{"compound": "Ni5Pd2Co2(100)", "space_group": "C2/m", "system": "20.5 Å thick film", "method": "GGA-PBEsol", "γ_surf [J m⁻²]": 2.94}